Calculated properties

- P63/mmc MoS2(0001) on Pnna SnWO4(010): r²SCAN+rVV10 with HSE06 band edges band offset VBM(MoS2) − VBM(SnWO4) -0.22 eV, band offset CBM(MoS2) − CBM(SnWO4) -0.55 eV
- rhombohedral CdCN2 (01-12) with a rhombohedral ZnPdF6 (01-12) overlayer: r²SCAN+rVV10 with HSE06 band edges band offset VBM(ZnPdF6) − VBM(CdCN2) -3.06 eV, band offset CBM(ZnPdF6) − CBM(CdCN2) -2.75 eV
- tetragonal ZnGeAs2 (101) with a tetragonal CuAlSe2 (101) overlayer, coincidence cell 2: r²SCAN+rVV10 with HSE06 band edges (remark: this method missed its lab check) band offset VBM(CuAlSe2) − VBM(ZnGeAs2) -1.23 eV, band offset CBM(CuAlSe2) − CBM(ZnGeAs2) 0.06 eV
- fluorite CaF2 (111) with a trigonal CaMg2N2 (0001) overlayer: r²SCAN+rVV10 with HSE06 band edges band offset VBM(CaMg2N2) − VBM(CaF2) 7.33 eV, band offset CBM(CaMg2N2) − CBM(CaF2) 1.14 eV